Computed values

r2SCAN+rVV10 predicts that a sheet of SnZrO3 (R-3) (1 layer) has a direction-averaged hole mass mh (harmonic mean) of 1.621 m_0. HSE06 predicts that a (001) slab of AuSn2 intermetallic (C2/c) (10.7 Å film) (remark: doubtful) has an average DOS within approximately ±0.2 eV of the Fermi level of 0.429 states/eV per atom. r2SCAN predicts that the point defect Mo_Mg in wurtzite-stannite MgCu2SiS4 (1 in 4) has a substitution energy E_sub of 4.30 eV. r2SCAN+D3(BJ)-ATM predicts that Ca2AgIn5 intermetallic (I4/mmm) has an average DOS within approximately ±0.4 eV of the Fermi level of 0.432 states/eV per atom. HSE06 gives TiZr4In intermetallic (P2/m) an average DOS within approximately ±0.4 eV of the Fermi level of 0.926 states/eV per atom. HISS predicts that a thin (10-11)-oriented layer of Ta6Al7 intermetallic (about 13 Å thick) has a WF of 4.02 eV. PBEsol predicts that L12 TaIr3 has an average DOS within approximately ±0.4 eV of the Fermi level of 0.411 states/eV per atom. PBEsol gives a (10-10) slab of ZrCuAl intermetallic (P-62m) (11.3 Å film) a WF of 3.63 eV. r2SCAN predicts that the neutral point defect Va_Fe in barium iron niobium oxide Ba2FeNbO6 (P4/mmm) (40-atom cell) (remark: not the ground state) has an average DOS within approximately ±0.4 eV of the Fermi level of 0.063 states/eV per atom, a spin polarization near EF of 88.38 %, a net spin magnetization integrated over the cell of 12 Bohr magnetons and a maximum spin magnetic moment on a single atom of 3.571 Bohr magnetons. r2SCAN gives the point defect Nb_Y (site 1 of 2) in C-type Y2O3 (1 in 16) (remark: doubtful) a maximum spin magnetic moment on a single atom of 1.155 Bohr magnetons. r2SCAN+SOC predicts that the (100) surface of TiTaSi (P4/nmm) (10.7 Å film) (remark: doubtful: it includes the strain energy of another functional's geometry) has a surface formation energy of 2.50 J m⁻². MACE-MPA-0 (machine-learned potential) gives the neutral point defect Va_Ge (site 2 of 4) in Sn7Ge4Si (P3m1) (36-atom cell, from the pure elements) an energy of formation of 1.05 eV. SCAN+rVV10 predicts that a 2D slab of nickel gallium selenide Ni5GaSe2 has a WF of 4.90 eV. HSE06 predicts that Hf3Pd2NiGaAl2 (Amm2) has an average DOS within approximately ±0.2 eV of the Fermi level of 0.212 states/eV per atom. PET-OMAD-S (machine-learned potential) gives Pt2Cu3Al2 intermetallic (R3m) a lowest ω_opt(Γ) (< 0 if imaginary) of 41.35 cm-1. PBEsol gives HfZrPtAu intermetallic (P4mm) a single-crystal elastic constant C33 of 232.4 GPa, a single-crystal elastic constant C44 of 83.93 GPa, a ΔH_mix relative to HfZrAu2 (P4mm) and HfZrPt2 (P4mm) of 4.782 meV/atom, a Poisson's ratio (Voigt–Reuss–Hill average) of 0.317, an isotropic aggregate VP of 4.081 km/s and a speed of sound (shear waves, polycrystal) of 2.114 km/s.